First-principles data

ordered CuIn<sub>0.5</sub>Al<sub>0.5</sub>O<sub>2</sub>(10-10) (P-3m1, #164) (13.5 Å slab) was studied in r2SCAN+rVV10, where its CBM depth below vacuum equals 4.23 eV.
A sheet of MoSeTe (P-3m1) (1 layer) was studied in PBE0@PBE (remark: doubtful), where its CBM depth below vacuum equals 3.50 eV.
rock-salt BaS(001) (Fm-3m, #225) (9.6 Å slab) was studied in DFT-r2SCAN, where its CBM depth below vacuum equals 1.85 eV. Measurements on BaS (cubic, Fm-3m) find an electron affinity of 0.84 eV (800 K).
monoclinic ZnWO<sub>4</sub>(001) (5.0 Å slab) was studied in DFT-PBEsol, where its CBM depth below vacuum equals 4.34 eV.
A sheet of PtP2SnSe6 (C2) (1 layer) was studied in rev-vdW-DF2, where its CBM depth below vacuum equals 4.62 eV.
Within HSE06@PBE, the (110) surface of orthorhombic tridymite (SiO<sub>2</sub>) (C222<sub>1</sub>, #20) (4.4 Å slab) is found to have a CBM depth below vacuum of 2.50 eV. Measurements on SiO2 (amorphous) find an electron affinity of 0.9 eV (298 K).
Within HSE06@PBE, the (110) surface of MgCdTe2 (I-42d) (4.6 Å film) is found to have a CBM depth below vacuum of 2.99 eV.
Within PBE0@PBE, a sheet of BiI3 is found to have a CBM depth below vacuum of 3.53 eV.
Within PBE0@PBE, Nb2 O5(010) (Pmmn, #59) (19.3 Å slab) is found to have a CBM depth below vacuum of 3.51 eV. When Nb2 O5 (phase not stated) is measured, the electron affinity is 4.25 eV.
Within DFT-HSE06, ordered Cd<sub>0.5</sub>Zn<sub>0.5</sub>S<sub>0.5</sub>Se<sub>0.5</sub>(11-20) (R3m, #160) (8.1 Å slab) is found to have a CBM depth below vacuum of 3.64 eV.
Within HSE06@PBE, ordered Ge<sub>0.5</sub>Si<sub>0.5</sub>O<sub>2</sub>(010) (Cmmm, #65) (6.1 Å slab) is found to have a CBM depth below vacuum of 5.11 eV.
ordered Sn<sub>0.25</sub>Si<sub>0.75</sub>(010) (Fmm2, #42) (19.2 Å slab, dangling bonds saturated with H) was studied in DFT-PBEsol, where its CBM depth below vacuum equals 3.96 eV.